Computed values

r²SCAN+rVV10 run on C7H8Cu2N16 (#2) finished: mean atomic volume = 10.9 A^3/atom